Computed values

Formula & System & Method & Result \\
\hline
pair of neutral Sr and Xe atoms in vacuum & spin treatment: unrestricted, state: lowest found & scalar-relativistic r2SCAN & mean-square total spin ⟨S²⟩ at a distance of 3.75 Å 0.00; mean-square total spin ⟨S²⟩ at a distance of 4 Å 0.00; mean-square total spin ⟨S²⟩ at a distance of 4.4 Å 0.00 \\
pair of neutral Zn and Au atoms in vacuum & spin treatment: unrestricted, state: lowest found & scalar-relativistic r2SCAN & mean-square total spin ⟨S²⟩ at a distance of 1.4 Å 0.76; mean-square total spin ⟨S²⟩ at a distance of 1.5 Å 0.76; mean-square total spin ⟨S²⟩ at a distance of 1.6 Å 0.76; mean-square total spin ⟨S²⟩ at a distance of 1.8 Å 0.76; mean-square total spin ⟨S²⟩ at a distance of 2 Å 0.76; mean-square total spin ⟨S²⟩ at a distance of 2.2 Å 0.76 \\
pair of neutral Ar and Hg atoms in vacuum & spin treatment: unrestricted, state: lowest found & scalar-relativistic r2SCAN & mean-square total spin ⟨S²⟩ at a distance of 0.7 Å 0.00; mean-square total spin ⟨S²⟩ at a distance of 0.8 Å 0.00; mean-square total spin ⟨S²⟩ at a distance of 0.9 Å 0.00; mean-square total spin ⟨S²⟩ at a distance of 1 Å 0.00; mean-square total spin ⟨S²⟩ at a distance of 1.1 Å 0.00; mean-square total spin ⟨S²⟩ at a distance of 1.2 Å 0.00 \\
pair of neutral Si and Lu atoms in vacuum & spin treatment: unrestricted, state: lowest found & scalar-relativistic r2SCAN & mean-square total spin ⟨S²⟩ at a distance of 2 Å 0.78; mean-square total spin ⟨S²⟩ at a distance of 2.2 Å 0.96 \\
pair of neutral Ga and Cs atoms in vacuum & spin treatment: unrestricted, state: lowest found & scalar-relativistic r2SCAN & mean-square total spin ⟨S²⟩ at a distance of 1.3 Å 2.01; mean-square total spin ⟨S²⟩ at a distance of 1.4 Å 2.01; mean-square total spin ⟨S²⟩ at a distance of 1.5 Å 2.01; mean-square total spin ⟨S²⟩ at a distance of 1.6 Å 2.01; mean-square total spin ⟨S²⟩ at a distance of 1.8 Å 2.01; mean-square total spin ⟨S²⟩ at a distance of 2 Å 2.01 \\
pair of neutral Sc and Co atoms in vacuum & spin treatment: unrestricted, state: lowest found & scalar-relativistic r2SCAN & mean-square total spin ⟨S²⟩ at a distance of 1.1 Å 0.00; mean-square total spin ⟨S²⟩ at a distance of 1.2 Å 0.00; mean-square total spin ⟨S²⟩ at a distance of 1.3 Å 0.00; mean-square total spin ⟨S²⟩ at a distance of 1.4 Å 0.01; mean-square total spin ⟨S²⟩ at a distance of 1.5 Å 0.01; mean-square total spin ⟨S²⟩ at a distance of 1.6 Å 0.00 \\
an isolated pair of neutral Zr and Nb atoms & lowest electronic state found, spin-unrestricted & scalar-relativistic r2SCAN & mean-square total spin ⟨S²⟩ at a distance of 1.3 Å 0.75; mean-square total spin ⟨S²⟩ at a distance of 1.4 Å 0.75; mean-square total spin ⟨S²⟩ at a distance of 1.5 Å 0.75; mean-square total spin ⟨S²⟩ at a distance of 1.6 Å 0.75; mean-square total spin ⟨S²⟩ at a distance of 1.8 Å 1.76; mean-square total spin ⟨S²⟩ at a distance of 2 Å 3.79 \\
an isolated pair of neutral Si and As atoms & lowest electronic state found, spin-unrestricted & scalar-relativistic r2SCAN & mean-square total spin ⟨S²⟩ at a distance of 0.5 Å 0.76; mean-square total spin ⟨S²⟩ at a distance of 0.6 Å 0.75; mean-square total spin ⟨S²⟩ at a distance of 0.7 Å 0.75; mean-square total spin ⟨S²⟩ at a distance of 0.8 Å 0.76; mean-square total spin ⟨S²⟩ at a distance of 0.9 Å 0.76; mean-square total spin ⟨S²⟩ at a distance of 1 Å 0.76 \\
pair of neutral Ar and Os atoms in vacuum & spin treatment: unrestricted, state: lowest found & scalar-relativistic r2SCAN & mean-square total spin ⟨S²⟩ at a distance of 0.3 Å 0.00; mean-square total spin ⟨S²⟩ at a distance of 0.35 Å 0.00; mean-square total spin ⟨S²⟩ at a distance of 0.4 Å 0.00; mean-square total spin ⟨S²⟩ at a distance of 0.45 Å 0.00; mean-square total spin ⟨S²⟩ at a distance of 0.5 Å 0.00; mean-square total spin ⟨S²⟩ at a distance of 0.6 Å 0.00 \\
pair of neutral N and Al atoms in vacuum & spin treatment: unrestricted, state: lowest found & scalar-relativistic r2SCAN & mean-square total spin ⟨S²⟩ at a distance of 0.3 Å 0.00; mean-square total spin ⟨S²⟩ at a distance of 0.35 Å 0.00; mean-square total spin ⟨S²⟩ at a distance of 0.4 Å 0.00; mean-square total spin ⟨S²⟩ at a distance of 0.45 Å 0.00; mean-square total spin ⟨S²⟩ at a distance of 0.5 Å 0.00; mean-square total spin ⟨S²⟩ at a distance of 0.6 Å 0.00 \\
pair of neutral C and Ga atoms in vacuum & spin treatment: unrestricted, state: lowest found & scalar-relativistic r2SCAN & mean-square total spin ⟨S²⟩ at a distance of 0.4 Å 0.75; mean-square total spin ⟨S²⟩ at a distance of 0.45 Å 0.76; mean-square total spin ⟨S²⟩ at a distance of 0.5 Å 0.76; mean-square total spin ⟨S²⟩ at a distance of 0.6 Å 0.76; mean-square total spin ⟨S²⟩ at a distance of 0.7 Å 0.76; mean-square total spin ⟨S²⟩ at a distance of 0.8 Å 0.76 \\
pair of neutral N and Xe atoms in vacuum & spin treatment: unrestricted, state: lowest found & scalar-relativistic r2SCAN & mean-square total spin ⟨S²⟩ at a distance of 0.5 Å 0.76; mean-square total spin ⟨S²⟩ at a distance of 0.6 Å 0.76; mean-square total spin ⟨S²⟩ at a distance of 0.7 Å 0.75; mean-square total spin ⟨S²⟩ at a distance of 0.8 Å 0.75; mean-square total spin ⟨S²⟩ at a distance of 0.9 Å 0.75; mean-square total spin ⟨S²⟩ at a distance of 1 Å 0.75 \\
an isolated pair of neutral Cr atoms & lowest electronic state found, spin-unrestricted & scalar-relativistic r2SCAN & mean-square total spin ⟨S²⟩ at a distance of 0.2 Å 6.01; mean-square total spin ⟨S²⟩ at a distance of 0.25 Å 0.00; mean-square total spin ⟨S²⟩ at a distance of 0.3 Å 0.00; mean-square total spin ⟨S²⟩ at a distance of 0.35 Å 0.00; mean-square total spin ⟨S²⟩ at a distance of 0.4 Å 2.02; mean-square total spin ⟨S²⟩ at a distance of 0.45 Å 2.01 \\
pair of neutral F and Ni atoms in vacuum & spin treatment: unrestricted, state: lowest found & scalar-relativistic r2SCAN & mean-square total spin ⟨S²⟩ at a distance of 0.125 Å 0.75; mean-square total spin ⟨S²⟩ at a distance of 0.15 Å 0.75; mean-square total spin ⟨S²⟩ at a distance of 0.2 Å 0.75; mean-square total spin ⟨S²⟩ at a distance of 0.25 Å 0.75; mean-square total spin ⟨S²⟩ at a distance of 0.3 Å 0.76; mean-square total spin ⟨S²⟩ at a distance of 0.35 Å 0.78 \\
pair of neutral Zn and Hg atoms in vacuum & spin treatment: unrestricted, state: lowest found & scalar-relativistic r2SCAN & mean-square total spin ⟨S²⟩ at a distance of 0.35 Å 2.02; mean-square total spin ⟨S²⟩ at a distance of 0.4 Å 2.03; mean-square total spin ⟨S²⟩ at a distance of 0.45 Å 2.02; mean-square total spin ⟨S²⟩ at a distance of 0.5 Å 2.01; mean-square total spin ⟨S²⟩ at a distance of 0.6 Å 2.01; mean-square total spin ⟨S²⟩ at a distance of 0.7 Å 2.01 \\
pair of neutral H and Cs atoms in vacuum & spin treatment: unrestricted, state: lowest found & scalar-relativistic r2SCAN & mean-square total spin ⟨S²⟩ at a distance of 0.05 Å 0.56; mean-square total spin ⟨S²⟩ at a distance of 0.07 Å 0.60; mean-square total spin ⟨S²⟩ at a distance of 0.1 Å 0.57; mean-square total spin ⟨S²⟩ at a distance of 0.125 Å 0.55; mean-square total spin ⟨S²⟩ at a distance of 0.15 Å 0.59; mean-square total spin ⟨S²⟩ at a distance of 0.2 Å 2.00 \\